Simulation summary

Crystal & Symmetry & System & Method & Remark & Result \\
\hline
InSb & - & Re at the In position, Δμ$_i$ = 0 for all elements, relative to the elemental phases & rev-vdW-DF2 with HSE06 band edges & an unsure finite-size correction; not checked against measurements & formation energy with the Fermi level at midgap 3.29 eV; most stable charge state with the Fermi level at midgap 0.00 e \\
hydrogen-terminated silicon (111) surface with one H on each topmost atom & - & recoil ejection of SiH from the surface, whole-group kick to SiH, θ = 50° from the outward normal, φ random over open azimuths, E$_{recoil}$ = 10.3 eV, 3 Si-Si bonds to the surface, Si 1.50 Å below the top atom, A = 1.15 nm², T = 0 K, one run & r2SCAN molecular dynamics & - & maximum substrate atom displacement at the moment of SiH escape 0.57 angstrom \\
wet-etch step in which aqueous OH⁻ with N(CH$_3$)$_4$⁺ cleaves the Ge-Ge bond of GeH$_2$(OH)-GeH$_3$ (cluster model of Ge) & - & extra explicit H2O: 3, etchant: 1 mol/L, preassociated, mechanism: associative & ωB97M-V/SMD//B3LYP-D4 & this method missed its lab check & G$_{rel}$ of the reactant complex (RC) at 25 °C, with the infinitely separated reactants set to zero 6.9 kJ/mol; free energy of TS1 (Ge–O formation with H transfer) relative to the isolated reactants at 25 °C 34.0 kJ/mol; ΔG(INT1, adduct) at 25 °C relative to separated reactants 21.4 kJ/mol; free energy of the Ge–Ge cleavage transition state TS2 at 25 °C relative to the reactants at infinite separation 57.5 kJ/mol; ΔG(IM2) relative to isolated reactants (bond cleaved, new group on central atom, T = 25 °C) 44.4 kJ/mol; ΔG(TS3, H transfer) vs. separated reactants at 25 °C 69.6 kJ/mol \\
a-InGaO (In:Ga = 3:1) & - & O atom (bonded to 3 In and 1 Ga; to 2 In and 1 Ga without the defect; 3.54 Å from the defect) at interstitial H (charge +1; as a hydroxyl; nearest metals Ga at 2.5 Å, In at 2.5 Å, Ga at 2.7 Å, In at 2.7 Å and Ga at 3.0 Å) & LAK on r2SCAN geometries & such values missed their lab check; a learned potential made the glass; includes a lasting rearrangement of the glass; the sign means little, as η is near 1 & ¹⁷O quadrupolar coupling constant C_Q -2.76 MHz \\
(0001)-oriented 4H-SiC in which every outermost silicon atom carries one hydrogen atom & - & etch step (*C)3Si• + ClF3(g) → (*C)3SiF + ClF2(g) (the dangling bond taking F from ClF3), 0.98 nm² slab model & r2SCAN+rVV10 & not checked against measurements; a state is metallic, and so sensitive to the k-mesh; on the hexagonally stacked one of this polytype's two terraces & ΔE$_{rxn}$ from isolated reactants to adsorbed products (before desorption) -4.85 eV \\
a shorted capacitor of wurtzite Al0.67Sc0.33N (0001) between Ti-ended TiN(111) electrodes & - & 8 cation planes thick, ordered alloy with zigzag chains of the rarer cation, rock-salt TiN strained to fit the film, abrupt single-domain model, with Hf in place of all the outermost cations at its top interface, at the bottom electrode & LDA on r2SCAN+rVV10 geometries & the same calculation in r2SCAN+rVV10 missed its lab check; the electrode is strained by up to 5.6%; includes any change in the interface's bonding & change in electron Schottky barrier height on polarization reversal (P away from minus toward the electrode) -1.16 eV \\
Al & Fm$\bar{3}$m & kink on the close-packed B-type step (triangular microfacet) on the (111) surface, derived from the unreconstructed high-index (17 19 9) face with one kink every 12.8 Å and 8.2 Å wide terraces & r2SCAN+rVV10 on rescaled PBEsol geometries & this method missed its lab check; not converged with the slab's thickness or the k-mesh & kink energy 75 meV; mean thermal kink spacing x$_0$ (independent-kink estimate, 25 °C) 3.0 nm; mean thermal kink spacing x$_0$ (independent-kink estimate, 200 °C) 1.2 nm; mean thermal kink spacing x$_0$ (independent-kink estimate, 400 °C) 0.80 nm \\
pristine monoclinic HfO$_2$(001) & - & Si atom (bonded to 3 H and Si) of intact adsorbed Si2H6, θ = 0.95 nm⁻² & r2SCAN ΔSCF on r2SCAN+rVV10 geometries & its lab check passed, but had no case like this; the surface is metastable, as it has a lower form; at best metastable, as a reacted form is lower; a bond of the surface opens & Si 2p3/2 binding energy (referenced to the vacuum level of the adsorbate-free surface, calibrated to one measured line) 106.13 eV \\
AlClI$_3$* → AlClI$_2$* + I* on Al/Cu-terminated η2-CuAl(001) (axes b < c < a) & - & - & rev-vdW-DF2 & - & d(Al–I) at the transition state for the bond being cleaved 3.43 angstrom; magnitude of the imaginary frequency at the transition state in the rigid-slab approximation 15 1/cm; net Bader charge of the adsorbate at the transition state -1.24 e; change in forward activation energy on including zero-point energy 0.00 eV \\
GaN & - & Li in an interstitial position, charge +1, C3v symmetry, atom: the defect's Li, with 3 N and 6 Ga as neighbours & r²SCAN & - & on-site IFC along the stiffest principal axis (rest of the lattice fixed) 8.93 eV/Å²; intermediate principal value of the onsite force-constant tensor Φ$_{ii}$ (all other atoms clamped) 8.75 eV/Å²; on-site force constant along the softest direction (all other atoms fixed) 5.72 eV/Å² \\
gas-phase reaction Ta(CH$_3$O)$_3$F$_2$ + CH$_3$OH → Ta(CH$_3$O)$_4$F + HF & - & - & transition-state theory with Eckart tunneling on PBE0-D3(BJ)//ωB97X-D3(BJ) & the same calculation in ωB97M-V missed its lab check on rates; a lower saddle may exist & common logarithm of the high-pressure limiting rate coefficient in cm³ molecule⁻¹ s⁻¹ at 100 °C -16.1; common logarithm of the high-pressure limiting rate coefficient in cm³ molecule⁻¹ s⁻¹ at 200 °C -15.8; common logarithm of the high-pressure limiting rate coefficient in cm³ molecule⁻¹ s⁻¹ at 300 °C -15.6; common logarithm of the high-pressure limiting rate coefficient in cm³ molecule⁻¹ s⁻¹ at 400 °C -15.5 \\
RhSi & Pnma & dissolved Mn, rich limits set by the pure elements or spontaneous vacancies, ignoring other compounds & r²SCAN & this method missed its lab check; this route is in doubt & activation energy for Rh-vacancy-mediated diffusion at equilibrium under Rh-rich conditions, referenced to the most stable site 6.65 eV; equilibrium E$_a$ for Rh-vacancy-assisted diffusion from the ground-state site, Si-rich 4.08 eV \\
SiH$_2$I$_2$(ads) → SiHI$_2$(ads) + H(ads) on WSi$_2$(112) (tetragonal, Si termination, Cl precoverage 8.0 nm⁻²) & - & lateral cell area: 1.24 nm² & rev-vdW-DF2 & this method missed its lab check on clean surfaces' barriers; the layer has a lower arrangement that the search missed; the surface itself rearranges; counts from the reactant's rearranged layer; the top may be too high, as its layer is in a higher form than the reactant's; may include a further rebuilding of the surface; no saddle was found on the path & E$_{max}$ of the proposed path vs. gas-phase reactant 0.91 eV; peak energy shift ΔE$_{peak}$ vs. the clean surface (proposed path, gas-referenced energies) 1.36 eV \\
Hf$_{0.5}$Zr$_{0.5}$O$_2$ in the tetragonal P42/nmc structure with 3.12% N and 3.12% F on the anion sublattice & - & cell and ions relaxed to zero stress, single Hf$_{16}$Zr$_{16}$O$_{60}$N$_2$F$_2$ SQS cell & r2SCAN+rVV10 & the tetragonal cell is distorted, and is tetragonal only on average & average dynamical charge of Hf, Born (transverse) 5.23 e; average dynamical charge of Zr, Born (transverse) 5.34 e; average dynamical charge of O, Born (transverse) -2.66 e; average dynamical charge of F, Born (transverse) -1.60 e; average dynamical charge of N, Born (transverse) -3.20 e \\
a-GaZnO (Ga:Zn = 1:1) & - & Ga atom (bonded to 4 O; 3.39 Å from the defect) at an O vacancy (charge 0; the missing O was bonded to 2 Ga and 1 Zn; nearest metals Zn at 1.4 Å, Ga at 1.7 Å, Ga at 3.0 Å, Ga at 3.1 Å and Ga at 3.4 Å) & r²SCAN & such values missed their lab check; a learned potential made the glass; the sign means little, as η is near 1 & ⁷¹Ga NMR quadrupolar coupling parameter C_Q -18.4 MHz; EFG asymmetry parameter η 1 \\
Ca-doped polar orthorhombic HfO$_2$ (Pca2₁) with Ca on 6.25% of cation sites and charge-compensating vacancies on 3.12% of O sites & - & -2% biaxially strained (111) film, disorder represented by a single Hf$_{30}$Ca$_2$O$_{62}$ SQS, concerted polarization flip along the tetragonal pathway & LDA & the same calculation in r2SCAN+rVV10 missed its lab check; the tetragonal structure is distorted; real films switch at far lower fields & forward intrinsic coercive field (maximum-slope estimate from the switching path) 11.6 MV/cm; backward-switching intrinsic E$_c$, from the steepest gradient of the energy–polarization path 12.9 MV/cm \\